Simulation summary

PET-OMAD-S (machine-learned potential) predicts that Li2AlGa2As (P3m1) has a bulk modulus B of 52 GPa.
HSE06@PBE predicts that the magnesium cadmium zinc oxide Mg<sub>2</sub>CdZn<sub>3</sub>O<sub>6</sub> (No. 8) (-0.75% uniaxial strain along [001]) has a calculated E<sub>gap</sub> of 2.82 eV.
DFT-PBEsol gives TaZrCN (R3m) a formation energy of -1.24 eV atom⁻¹.
DFT-PBE gives ordered W<sub>0.5</sub>Mo<sub>0.5</sub>O<sub>3</sub> (No. 65) a calculated E<sub>gap</sub> of 0.28 eV.
BLYP predicts that intermetallic Co<sub>3</sub>Cu<sub>2</sub> (No. 164) has an electronic density of states near the Fermi level (within about 0.2 eV) of 0.683 states/eV per atom, a DOS spin polarization near E<sub>F</sub> of -50.88 % and a largest on-site spin moment of 1.545 μB.
GW (G0W0 from PBE) predicts that cubic perovskite cesium lead trifluoride has a calculated E<sub>gap</sub> of 4.43 eV.
PET-OMat-S (machine-learned potential) predicts that AlYPAs (No. 160) (on the lattice of InAlPAs) (remark: without LO-TO splitting) has a highest phonon wavenumber at q = 0 (without LO–TO splitting) of 362 cm-1.
MACE-MPA-0 (machine-learned potential) predicts that cubic potassium antimonide (No. 225) (at 0.5 GPa) (remark: without LO-TO splitting) has a highest phonon wavenumber at q = 0 (without LO–TO splitting) of 130 cm-1.
r2SCAN+rVV10 gives the strontium tin selenide SrSnSe<sub>2</sub> (No. 166) a calculated direct band gap of 1.343 eV.
DFT-r2SCAN gives intermetallic Fe<sub>13</sub>Co<sub>3</sub> (No. 123) an electronic density of states near the Fermi level (within about 0.4 eV) of 0.494 states/eV per atom, a DOS spin polarization near E<sub>F</sub> of -46.57 % and a largest on-site spin moment of 2.772 μB.
DFT-PBE gives Sn<sub>3</sub>Ti<sub>3</sub>S<sub>2</sub>O<sub>2</sub> (No. 5) a formation energy of -1.02 eV atom⁻¹.
DFT-PBEsol gives the barium cadmium iron hydride BaCdFeH<sub>6</sub> (No. 216) a formation energy of -0.19 eV atom⁻¹.
DFT-PBE predicts that the tungsten gallium sulfide W<sub>4</sub>GaS<sub>8</sub> (No. 216) (+0.75% biaxial strain in the (001) plane) has a density ρ of 7.410 g cm⁻³, a mean nearest-neighbor separation of 2.353 Å, a minimum first-shell distance around S of 2.335 Å, a largest S–ligand distance in the first coordination shell of 2.614 Å and an out-of-plane strain ε<sub>⊥</sub> for the (001) orientation of -0.705 %.
DFT-r2SCAN gives the iron nickel fluoride FeNiF<sub>4</sub> (No. 65) a net magnetization of 0.34 μB per atom.
BLYP gives intermetallic Sc<sub>3</sub>HfCu<sub>8</sub> (No. 160) (remark: doubtful: it includes the strain energy of another functional's geometry) a formation energy of -0.19 eV atom⁻¹.
DFT-PBEsol predicts that the palladium zinc phosphide PdZnP<sub>4</sub> (No. 7) (-3% uniaxial strain along [001]) (remark: doubtful: the gap is so narrow that the bands may be inverted) has a direction-averaged hole mass m<sub>h</sub> (harmonic mean) of 0.517 m_0.
DFT-HSE06 predicts that ordered Sc<sub>0.5</sub>In<sub>0.25</sub>Ga<sub>0.25</sub>N (No. 65) has a calculated E<sub>gap</sub> of 1.39 eV.
MACE-MPA-0 (machine-learned potential) gives ZnAl2O4 (I4/mmm) a lowest zone-centre optic mode frequency (negative when imaginary) of -406.1 cm-1.
TPSS predicts that the hafnium zirconium nitride HfZr<sub>2</sub>N<sub>3</sub> (No. 12) (-3% uniaxial strain along [001]) has an electronic density of states near the Fermi level (within about 0.4 eV) of 0.312 states/eV per atom.
DFT-PBE gives TaVO5 (I4mm) a formation energy of -2.41 eV atom⁻¹.
DFT-PBEsol predicts that AgMn3Fe2O8 (R3m) (at 3 GPa) has a net magnetization of 1.14 μB per atom.
PET-MAD-S 1.6 (machine-learned potential) predicts that GaY5N6 (Cm) has a bulk modulus B of 122 GPa.
DFT-r2SCAN predicts that Mn<sub>2</sub>TeO<sub>6</sub> (No. 136) has a largest on-site spin moment of 3.810 μB.
Stillinger-Weber (force field) predicts that Zn2SSe (P-4m2) (+2.4% biaxial strain in the (110) plane) has an E<sub>strained</sub> − E<sub>unstrained</sub> of 9.108 meV/atom and a mean in-plane stress σ<sub>∥</sub> (positive = tensile) of 2.771 GPa.
DFT (LDA) gives SnHf3Se2Te6 (P3m1) an electronic density of states near the Fermi level (within about 0.4 eV) of 0.529 states/eV per atom.
SCAN gives chromium orthovanadate-III (-1% uniaxial strain along [001]) (remark: doubtful) a direction-averaged hole mass m<sub>h</sub> (harmonic mean) of 2.095 m_0.
AM05 gives the niobium vanadium nitride NbVN<sub>2</sub> (No. 156) (-0.5% biaxial strain in the (0001) plane) an electronic density of states near the Fermi level (within about 0.2 eV) of 0.369 states/eV per atom.
DFT-PBEsol gives RbCl (Pm-3m) (-0.5% biaxial strain in the (110) plane) (remark: doubtful) a direction-averaged hole mass m<sub>h</sub> (harmonic mean) of 1.374 m_0.
DFT-PBEsol gives intermetallic HfCrFe<sub>2</sub> (No. 123) a lattice parameter along the a axis of 2.800 Å, a unit cell dimension c of 6.464 Å, a density ρ of 11.21 g cm⁻³, a mean nearest-neighbor separation of 2.469 Å, a minimum first-shell distance around Hf of 2.763 Å and a largest Hf–ligand distance in the first coordination shell of 2.800 Å.
RPBE predicts that a free-standing 2D crystal of ordered CdSe<sub>0.5</sub>Te<sub>0.5</sub> has an ionization potential of 4.73 eV.
LAK gives the ruthenium silicide RuSi<sub>2</sub> (No. 225) an electronic density of states near the Fermi level (within about 0.2 eV) of 0.696 states/eV per atom and a mean carrier speed at the Fermi energy of 6.050 10⁵ m/s.
DFT-r2SCAN predicts that the rubidium vanadium oxide RbV<sub>8</sub>O<sub>16</sub> (No. 2) has a net magnetization of 0.36 μB per atom.